[PBEsol ΔSCF on r2SCAN+rVV10 geometries] InGaZnO4 (amorphous, bare surface), surface Zn atom (bonded to 3 O, and to N of the adsorbate; 1.4 Å below the adsorbate-free surface's top heavy atom) beside intact adsorbed Ta(NMe2)5, coverage 0.86 per nm² (remark: its lab check passed, but had no case like this; one small patch, and a learned potential made the glass; partly dissociated, with a bond stretched by over 18%; at best metastable, as a reacted form is lower; a bond of the surface opens): Zn 2p3/2 BE shift from the substrate signal = -0.26 eV